Calculated properties

## AlH3(N(CH3)3) adsorbed on Al-terminated θ-CuAl2(001) precovered with 2.2 Me-amd per nm², 1.83 nm² cell, Me-amd: N,N'-dimethylacetamidinate
rev-vdW-DF2 results
remark: the layer has a lower arrangement that the search missed
d$_{min}$(Al–Cu), adsorbate Al to surface Cu: 2.52 angstrom
shortest Al_ads–Al_surf distance: 2.69 angstrom
d$_{min}$(H–Al), adsorbate H to surface Al: 1.76 angstrom
intra-adsorbate Al–N bond length: 2.18 angstrom
intra-adsorbate C–N bond length: 1.48 angstrom
longest Al–H bond in the adsorbed species: 1.79 angstrom

## EtSH adsorbed on AlN(10-10), with one F on each top Al and one H on each top N, 1.08 intact molecules per nm²
r2SCAN+rVV10 results
remark: not checked against measurements
adsorbate binding energy E$_{b}$ (more negative = stronger binding): -0.67 eV

## gas-phase reaction WF$_{5}$I + HI → WF$_{4}$I$_{2}$ + HF
PBE0-D3(BJ)//ωB97X-D3(BJ) results
remark: the same calculation in ωB97M-V missed its lab check on transition metals' reaction enthalpies
enthalpy of reaction at 298 K: 28.1 kJ mol⁻¹

## a single Cu adatom on Ta(110) with Bi in a quarter of its top layer
r2SCAN+rVV10 results
remark: not checked against measurements; the search for paths was incomplete; a lower route may have been missed; the adatom is metastable, as it's lower once it enters or rearranges the surface; a saddle lies slightly off the traced path; probably depends on the cell's size; the added element's arrangement is assumed
hopping barrier along the easiest diffusion direction: 0.792 eV

## bilayer of GaSe-type Ga2SSe (Se-Ga-Ga-S from the bottom) on GaSe in AbbA BaaB stacking, stacking listed bottom to top, anions in uppercase, layers strained to a common in-plane lattice constant
HSE06-D3(BJ) on r2SCAN+rVV10 geometries results
remark: not checked against measurements
dipole potential step (upper vacuum relative to lower vacuum): -214.9 mV

## MoHCp(CO)3 adsorbed on Mo(110) precovered with 11.4 O per nm², A = 1.75 nm²
rev-vdW-DF2 results
remark: this method missed its lab check on clean surfaces; a bond is so stretched that an adsorbate may be little more than its pieces; it may split as it lands; an adsorbed state may be short-lived; the layer has a lower arrangement that the search missed
coverage-induced change in adsorption energy from the clean surface (positive if weaker): 2.58 eV

## gas-phase GaH$_{2}$(hmds) → GaH$_{2}$ + hmds, hmds: bis(trimethylsilyl)amido
B2GP-PLYP-D3(BJ)//ωB97X-D3(BJ) results
remark: not checked against measurements
BDE at 0 K: 4.28 eV

## gaseous Ni(OH)(iPr-amd), name: (N,N'-diisopropylacetamidinato)(hydroxo)nickel
G0W0@ωB97X-D3(BJ)//ωB97X-D3(BJ) results
remark: not checked against measurements
binding energy of occupied level 7 counted down from the HOMO, degenerate levels counted once: 10.2 eV
binding energy of occupied level 8 counted down from the HOMO, degenerate levels counted once: 10.4 eV
binding energy of occupied level 9 counted down from the HOMO, degenerate levels counted once: 10.5 eV
binding energy of occupied level 10 counted down from the HOMO, degenerate levels counted once: 10.9 eV
binding energy of occupied level 11 counted down from the HOMO, degenerate levels counted once: 11.2 eV
binding energy of occupied level 12 counted down from the HOMO, degenerate levels counted once: 11.3 eV

## monoclinic zirconia, Cd replacing Zr, total spin moment of 1 μB in the -1 charge state and 0 μB in the -2 charge state
DD-r2SCAN results
remark: one charge is never the lowest (negative U); such values missed their lab check
spectral width of the emission at T = 0 K (e⁻ capture, initial q = -1): 0.60 eV

## In-Ga-Zn oxide (amorphous, 1:2:1 metal atomic ratio), In atom (bonded to 6 O; 2.67 Å from the defect) at interstitial H (charge +1; as a hydroxyl; nearest metals Ga at 2.5 Å, In at 2.7 Å, In at 3.0 Å, Zn at 3.0 Å and Ga at 3.1 Å)
HSE06 on r2SCAN geometries results
remark: such values missed their lab check, which had only other elements; a learned potential made the glass
¹¹⁵In quadrupole coupling C_Q (eQV_zz/h): 100 MHz

## individual Na atom on an uncovered MgO(100) substrate
transition-state theory on rev-vdW-DF2 with r2SCAN+rVV10's prefactor results
remark: the same calculation in r2SCAN+rVV10 missed its lab check on barriers; only a scale, as the barrier is under 3 kT
Γ$_{hop}$ per path in the easiest direction at 250 °C: 4e+11 s⁻¹
Γ$_{hop}$ per path in the easiest direction at 400 °C: 7e+11 s⁻¹

## gallium nitride, Fe-As pair (Fe$_{\mathrm{Ga}}$–As$_{\mathrm{N}}$), charge 0, spin 5/2, about C3v symmetry, nucleus: Ga with 4 N at 1.94 to 1.97 Å, 4.71 Å from the atom with the most spin
PBEsol on HSE06 geometries results
remark: the isotropic part lacks core polarization
isotropic hf interaction constant a of ⁶⁹Ga: 9.29 MHz
Ga-69 dipolar hyperfine constant A$_{dip}$ (A∥ = A$_{iso}$ + 2A_dip): 0.68 MHz